At the DFT-LDA level, TaMoRu2Au2 (Amm2) (remark: doubtful: it includes the strain energy of another functional's geometry) shows an excess enthalpy over a mechanical mixture of I4mm TaRuAu and I4mm MoRuAu of 13.11 meV per atom.